Computed values

We ran HSE06 on ZrTiPd2Cu2Al2 [P-4m2] and found that its electronic DOS in a window of about ±0.4 eV centered on the Fermi energy is 0.332 states/eV per atom. We ran vdW-DF-C09 on a carbon-for-nitrogen substitution (C_{N}) (next to 6 Ta) in Ta2MoN3 [P-6m2] (1 in every 12 substituted) and found that its electronic DOS in a window of about ±0.4 eV centered on the Fermi energy is 0.285 states/eV per atom.